compound, symmetry, method, magnetic moment per atom [μ_B/atom]
KNi2ZnF7, Imma, PBE+U, 0.0